Simulation summary

a regular Si-Si bond with added Cl near the interface of SiO2 on Si(001) (model 3), 1.6 Å into the Si from interface 1 by r2SCAN (remark: one site in one model; one charge is only metastable; the passivant doesn't stay bonded at the defect; the defect moves or rebonds away from this site; its depth differs with its charge; the same calculation in HSE06 missed its lab check) → transition level above valence band of Si (+1/0) -0.05 eV
a Si vacancy with added 4 H near the interface of Si4O5N2 on Si(001), 1.0 Å into the Si from interface 1 by TASK (remark: one site in one model; a metastable level in HSE06; the defect moves or rebonds away from this site; the same calculation in HSE06 missed its lab check) → transition level above valence band of Si (+2/+1) 0.19 eV
silicon monovacancy near the interface of HfO2 with the (001) face of silicon, 0.3 Å into the Si from interface 2, the lower (001) face of Si against HfO2, at a site bonded to 2 O + 2 Si by HISS (remark: one site in one model; includes a wider rearrangement of the stack; the same calculation in HSE06 missed its lab check) → transition level above valence band of Si (+2/0) 0.30 eV
Si dangling bond (backed by two Si and one O) with added O near the interface of HfO2/SiO2 on Si(001), 0.5 Å into the silicon from its lower (001) interface with SiO2 (interface 4) by HISS (remark: one site in one model; one charge is only metastable; a lower structure may be missing; the passivant also bonds to other atoms; includes a wider rearrangement of the stack; the same calculation in HSE06 missed its lab check) → transition level above valence band of Si (0/-1) -0.22 eV
N vacancy with added H near the Si3N4/Si(001) interface, at a depth of 2.1 Å in amorphous Si3N4 from interface 1 by TASK (remark: one site in one model; one charge is only metastable; includes a wider rearrangement of the stack; its rebonding leaves an atom further out short of a bond; the defect moves or rebonds away from this site; its depth differs with its charge; the same calculation in HSE06 missed its lab check) → transition level above valence band of Si (0/-2) 1.94 eV, transition level above valence band of Si (-1/-2) 1.71 eV
silicon monovacancy near the interface of Si2N2O with the (001) face of silicon, 5.0 Å into Si from interface 2, 4-fold Si-coordinated site by r2SCAN (remark: one site in one model; one charge is only metastable; a nearby site is lower; a lower state of another sort isn't counted; its rebonding leaves an atom further out short of a bond; not converged with the cell's size; the same calculation in HSE06 missed its lab check) → transition level above valence band of Si (+2/+1) -0.25 eV, transition level above valence band of Si (+1/0) -0.21 eV